Simulation summary

| formula | symmetry | functional | result |
|---|---|---|---|
| W2FeNiSi2 | Cmcm | DFT-r2SCAN | net magnetic moment 0.00 μB/atom |
| Cs2AuF5 | P4/mmm | r²SCAN+rVV10 | density 5.28 g/cm³; energy above competing phases 53 meV/atom; cohesive energy 3.40 eV/atom |